Calculated properties

We ran DFT-PBEsol on a C_{i}^0 center in BiZn2Au10 (space group P-1, no. 2) (26-atom host supercell) and found that its DOS within ~0.4 eV of EF is 0.320 states/eV per atom. When a Co_{Fe} center in Al5FeHf (space group P4/mmm, no. 123) (1 in every 4 substituted) is calculated with HSEsol, the DOS within ~0.4 eV of EF is 0.273 states/eV per atom.